monoclinic CuSc2B4O10 (P2_1/c) by DFT-r2SCAN => energy above the ground-state hull 11 meV atom⁻¹, energy of cohesion 6.61 eV per atom, crystallographic density D_x 4.15 g/cm3
Sc5ZnGa4 (P4/mmm) by DFT-r2SCAN => real permittivity ε′ at 633 nm -1.3, ε″(633 nm) 26
rhombohedral ordered Na0.5Li1.5FeTiP3O12 (R3) by r2SCAN+U => atomic volume 11.8 Å³ per atom
Mo2RhPt (Pmm2) by DFT-r2SCAN => EFG V_zz (Rh) 1.53 ×10²¹ V/m², electric field gradient asymmetry η at the rhodium nucleus 0.64
monoclinic CuMnP2Se6 (C2) by r2SCAN+rVV10 => Drude plasma energy ħΩ_p 1.28 eV, RMS Fermi velocity 2.13 ×10⁵ m/s, product of electrical resistivity ρ and carrier mean free path λ 68.1 ×10⁻¹⁶ Ω m², plasma frequency along the direction where it is lowest 1.03 eV, largest intraband plasma frequency 1.50 eV, ρ × λ (best axis) 55.7 ×10⁻¹⁶ Ω m²
monoclinic Ca8MgPd2 (C2/m) by DFT-r2SCAN (remark: elastically unstable) => elastic constant C46 1.5 GPa
hexagonal BaNb10SiO19 (P6_3) by r2SCAN shifted to the HSE06 gap => zero-frequency electronic refractive index 3.10, optical dielectric constant 9.63, refractive index at a wavelength of 589 nm 3.31, birefringence in the long-wavelength limit 0.323, Δn at 589 nm 0.475, threshold energy for direct absorption of 1 per micrometer 1.21 eV
trigonal Ca2(CN2)F2 (P-3m1) by r2SCAN with spin–orbit coupling => valence-band spin splitting Δ_v 0.00 meV, valence-band spin-splitting strength α_v 0.00 eV Å, energy separation of the spin-split conduction bands 0.00 meV, spin-splitting coefficient α for conduction electrons 0.00 eV Å